Simulation summary

the Zr6N5 (110) surface (space group C2/m, #12) (9.3 Å film) was studied in HISS (remark: doubtful: it includes the strain energy of another functional's geometry), where its surface energy equals 2.43 J/m².
the Mg2Cd2ZnS5 (100) surface (space group Imm2, #44) (8.0 Å film) was studied in MACE-MPA-0+D3(BJ) (machine-learned potential), where its surface energy equals 0.63 J/m².
the Hf4CuZn (101) surface (space group P4/mcc, #124) (3.9 Å film) was studied in DFT (r2SCAN), where its surface energy equals 1.92 J/m².
the Ba2Au2SnAs (11-20) surface (space group P-6m2, #187) (4.6 Å film) was studied in DFT (r2SCAN), where its surface energy equals 0.65 J/m².
Within PET-OMat-S (machine-learned potential), the Ti5Te4 (101) surface (space group I4/m, #87) (10.3 Å film) is found to have a surface energy of 1.02 J/m².
Within DFT (LDA), the CrAsTe (100) surface (space group Pca2_1, #29) (6.3 Å film) (remark: doubtful: it includes the strain energy of another functional's geometry) is found to have a surface energy of 0.79 J/m².
the MgY2CoO6 (11-20) surface (space group R-3, #148) (8.1 Å film) was studied in DFT-PBEsol, where its surface energy equals 1.27 J/m².
The (110) surface of Nb4VMn5 (space group P4/mmm) (6.3 Å film) was studied in r2SCAN+rVV10 (remark: doubtful), where its surface energy equals 2.45 J/m².